Calculations on the (10-11) surface of Rh2Pd3 (R-3m) (9.4 Å film) with optB88-vdW yield a work function Φ of 5.10 eV.
Calculations on the PdTiP (001) surface (Pnma) (thickness t = 7.3 Å) with PBEsol yield an average nearest-neighbor distance of 2.435 Å, a slab thickness between the outermost nuclei of 5.783 Å and a shortest interatomic distance of 2.386 Å.
Calculations on the point defect Bi_Te (site 4 of 4) in SnHfS₂Te₂ (P3m1) (substitution level 1/12) with HISS yield a D(E) averaged from about 0.4 eV below to about 0.4 eV above EF of 0.216 states/eV per atom.
With HSE06, we obtain for the (110) surface of ScHfCu (I4mm) (4.4 Å film) a D(E) averaged from about 0.2 eV below to about 0.2 eV above EF of 0.525 states/eV per atom.
With vdW-DF-cx, we obtain for Ni₄MgO₈ (R3̄m) a largest local spin magnetic moment μ_spin of 1.490 μ_B.
With PBEsol, we obtain for the point defect C_P in Al₆PAsSb₄ (P1) (substitution level 1/4) a calculated widest DOS gap near the Fermi level EF of 0.514 eV and a calculated occupied-unoccupied gap of 0.000 eV.
With r2SCAN+D3(BJ)-ATM, we obtain for TiScLa₂O₆ (P2₁/c) a calculated electronic band gap of 0.40 eV.
With PBEsol, we obtain for the point defect Cu_Al (site 3 of 3) in h-Al₂Ti (substitution level 1/24) an energy of substitution of 0.44 eV.